Computed values

LAK on r2SCAN geometries run on InGaZnO4 (amorphous), O atom (bonded to 2 Ga and 1 Zn; 2.53 Å from the defect) at an O vacancy (charge +2; the missing O was bonded to 2 Ga and 1 Zn; nearest metals Zn at 1.8 Å, Ga at 2.2 Å, Ga at 2.3 Å, Zn at 2.9 Å and Zn at 3.4 Å) (remark: such values missed their lab check; a learned potential made the glass) finished: ¹⁷O NMR quadrupolar coupling parameter C_Q = 4.24 MHz